Calculated properties

Within HSE06, the (Si_Hf–H_i) defect complex in hafnon (hafnium silicate) (remark: some electrons of Si_Hf–H_i(-3) may be the host's own) is found to have an E_bind for (Si_Hf–H_i)[3−] from Si_Hf[2−] + H_i[−] (> 0 is attractive) of -0.16 eV.
Within HSE06, the point defect Na_K in rock-salt potassium hydride is found to have a (2+/0) transition level above the valence band of 1.64 eV and a (2+/0) transition level below the conduction band of 2.86 eV.
the Ag3MgF6(001) surface in P21/c, no. 14 (Ag-terminated, with F beneath, from the bulk band edges) was studied in r2SCAN, where its conduction band minimum below the vacuum level equals 6.0 eV.
Vacancy-mediated vanadium diffusion on the Ni sublattice in nickel was studied in r2SCAN, where its E_m (3D) equals 1.16 eV, its maximum saddle-point energy of jumps in which the solute moves equals 0.96 eV, its activation energy of diffusion equals 2.69 eV, its formation energy of a vacancy equals 1.52 eV and its dopant–vacancy binding energy (positive for a bound pair) equals -0.01 eV. Measurements on Ni (phase not stated) find an activation energy of diffusion of 66.5 kcal/mol (polycrystal, for V, 1073 to 1573 K, radiotracer).
Within r2SCAN+rVV10, AlSiSe in R-3m, no. 166 is found to have an exfoliation energy per unit area of 15.0 meV Å⁻², an exfoliation energy of 31 meV atom⁻¹, a single-layer ionization energy (IE) of 5.21 eV and an electron affinity of the monolayer of 3.45 eV.
Within r2SCAN with HSE06 band edges, the point defect Sn_K in potassium orthostannate in P-1, no. 2 (2i site at (0.22, 0.46, 0.12)) (remark: further charges may be stable) is found to have a no-phonon line energy for electron trapping by the defect in charge state +3 of 2.53 eV, a reorganisation energy λ for electron capture by a centre of charge +3 of 1.12 eV, an average phonon energy for electron capture in charge state +3 of 29 meV, a lower limit on the Huang–Rhys factor for electron capture by a center of charge +3 of 39.0, a configuration-coordinate crossing-point barrier for electron capture by the +3 charge state of 0.45 eV and a PL peak position for radiative electron capture by the +3 charge state of 1.41 eV.
Within r2SCAN with HSE06 band edges, the point defect V_Ba in orthorhombic barium disilicate is found to have a (−/2−) double acceptor level above the valence band of 2.52 eV and a (−/2−) double acceptor level below the conduction band of 4.09 eV.
Within r2SCAN+rVV10, the PdH2S4O14(101) surface in P21/c, no. 14 (terminated by O (out of SO3), with H, SO (out of SO3), half a layer of O, half a layer of O, O, half a layer of O, 2 O (out of SO3), S, H, Pd, S, SO2 (out of SO3) and 2 O beneath, from the bulk band edges) is found to have an IP of 7.5 eV.
The (001) surface of La2MgCo in C2/m (ending in La over Mg) was studied in r2SCAN, where its La surface-atom displacement along the outward normal, referenced to the slab center equals -0.11 Å.
the cubic antiperovskite Mg3SbN(110) surface (terminated by half a layer of Mg, with MgSbN beneath) was studied in r2SCAN, where its Mg surface-atom displacement along the outward normal, referenced to the slab center equals -0.43 Å.
Within r2SCAN with HSE06 band edges, the point defect La_Y in high-temperature yttrium borohydride (reservoirs: phases into which the host would decompose) (remark: further charges may be stable) is found to have a formation energy at the VBM for charge state 0 of 0.68 eV.
Within r2SCAN+U, the SrFe3(P2O7)2(010) surface in P21/c, no. 14 (terminated by O (out of FeO2), with O, P, O, FeO (out of FeO2) and O beneath) is found to have an E_surf of 0.8 J/m^2.
The point defect O_i in TiSn9O20 in C2/m, no. 12 was studied in r2SCAN with HSE06 band edges, where its (2+/+) double donor level above the valence band equals 0.07 eV, its (2+/+) double donor level below the conduction band equals 3.20 eV, its (+/0) donor level above the valence band equals 0.89 eV, its (+/0) donor level below the conduction band equals 2.38 eV, its (0/−) acceptor level above the valence band equals 3.09 eV and its (0/−) acceptor level below the conduction band equals 0.18 eV.
Within r2SCAN with HSE06 band edges, the point defect C_O in ZnGaON in Pca21, no. 29 is found to have a no-phonon line energy for electron trapping by the defect in charge state +1 of 1.71 eV, a reorganisation energy λ for electron capture by a centre of charge +1 of 0.41 eV, an average phonon energy for electron capture in charge state +1 of 59 meV, a lower limit on the Huang–Rhys factor for electron capture by a center of charge +1 of 7.1, a configuration-coordinate crossing-point barrier for electron capture by the +1 charge state of 1.01 eV and a PL peak position for radiative electron capture by the +1 charge state of 1.30 eV.
Within PBE0, Cl on O's site next to a vacancy of O in α-Al2O3 in R-3c is found to have an E_bind for (Cl_O–V_O)[3+] from Cl_O[+] + V_O[2+] (> 0 is attractive) of -0.35 eV, an E_bind for (Cl_O–V_O)[2+] from Cl_O[+] + V_O[+] (> 0 is attractive) of -0.21 eV, an E_bind for (Cl_O–V_O)[+] from Cl_O[+] + V_O[0] (> 0 is attractive) of 0.29 eV and an E_bind for (Cl_O–V_O)[0] from Cl_O[+] + V_O[−] (> 0 is attractive) of 1.56 eV.
Within r2SCAN with HSE06 band edges, the point defect Si_C in 15R-silicon carbide (Wyckoff 3a (0, 0, 0.05), at the chemical potential limit that most favors the defect) is found to have a formation energy for E_F in the middle of the band gap of 3.76 eV.
Y3MgC3 in Pmma, no. 51 was studied in r2SCAN+rVV10, where its geometric thickness of one layer (without vdW radii) equals 10.52 Å, its repeat distance per layer in the bulk equals 10.64 Å and its minimum interatomic separation between neighbouring layers equals 3.53 Å.
Within r2SCAN with HSE06 band edges, interstitial Mg in SrMgSi in Pnma (in the growth that favours it most) (remark: further charges may be stable) is found to have a formation energy at the VBM for charge state +2 of 2.05 eV, a formation energy at the VBM for charge state +1 of 2.37 eV and a formation energy at the VBM for charge state 0 of 2.72 eV.
The (010) surface of Sr2SnO4 in Cmce (ending in O over Sr) was studied in r2SCAN, where its position of filled surface states above the valence band edge equals 0.21 eV, its surface LUMO depth below the bulk conduction band minimum equals 0.17 eV and its mean of the two principal surface stresses (tension positive) equals 1.7 N/m.
Within r2SCAN, the TiW3(110) surface in P4/mmm, no. 123 (terminated by half a layer of W, with TiW beneath) is found to have a surface energy γ̄ (mean of top and bottom surfaces) of 3.51 J/m^2 and an azimuthally averaged mean surface stress (tensile > 0) of 2.1 N/m.
The point defect S_O in BaMgTe2O7 in Ama2, no. 40 (multiplicity 8, Wyckoff letter c, fractional position 0.01, 0.14, 0.69) was studied in HSE06, where its (2+/0) transition level above the valence band equals 1.69 eV and its (2+/0) transition level below the conduction band equals 2.13 eV.
the ScZrTi2As2(001) surface in I4mm, no. 107 (Zr-terminated, with As beneath and, on the other side, Sc-terminated, with As beneath) was studied in r2SCAN, where its surface energy γ̄ (mean of top and bottom surfaces) equals 1.52 J/m^2 and its azimuthally averaged mean surface stress (tensile > 0) equals -0.7 N/m.
The point defect Sm_Ca in Ca4Nb2O9 in P21/c, no. 14 (at (0.29, 0.5, 0.77) on a 4e lattice site) was studied in r2SCAN with HSE06 band edges (remark: further charges may be stable), where its PL band width W(300 K) for hole capture by the 0 state equals 0.64 eV.
the Sr2HfGeO6(001) surface in P4/mmm, no. 123 (HfO2-terminated, with SrO beneath, from the bulk band edges) was studied in r2SCAN, where its IP equals 5.4 eV.
the CuIn5S8(110) surface in F-43m, no. 216 (terminated by half a layer of In2S4, with CuIn3S4 beneath) was studied in r2SCAN, where its mean of the two principal surface stresses (tension positive) equals 0.3 N/m.
Within HSE06, the ordered Ge0.5Si0.5O2(01-12) surface in P3121, no. 152 (O-terminated, with O beneath, from the bulk band edges) is found to have an IP of 9.3 eV.
Sb on Te's site in SnTe in Pnma was studied in HSE06, where its (0/−) acceptor level above the valence band equals 0.00 eV and its (0/−) acceptor level below the conduction band equals 0.47 eV.
Within r2SCAN+rVV10, the (210) surface of rock-salt CaSe in Fm-3m (ending in half a plane of CaSe over CaSe) is found to have an E_surf of 0.9 J/m^2.
A random alloy of Ta1.5Nb1.5B2 in P4/mbm was studied in r2SCAN, where its enthalpy of mixing equals -0.1 meV atom⁻¹, its alloy interaction parameter equals -0.001 eV per shared site, its crystal density equals 11.37 g/cm3 and its V/V_Vegard − 1 equals 0.0 %.
Within r2SCAN with HSE06 band edges, the point defect C_O in Mg3Nb6O11 in P-3m1, no. 164 (3f (0.5, 0, 0.5), growth limit minimizing the defect's ΔH_f) (remark: further charges may be stable) is found to have a formation energy for E_F in the middle of the band gap of 2.08 eV.
Within r2SCAN with HSE06 band edges, the point defect Cr_Cu in Cu2CdSiSe4 in Pmn21, no. 31 (under the most favorable growth conditions for the defect) is found to have a formation energy for E_F in the middle of the band gap of 1.50 eV.
F and O on each other's sites in Cu2(PO4)F in C2/c, no. 15 (charge: 0) was studied in r2SCAN, where its energy cost of swapping two nearby atoms equals 1.44 eV.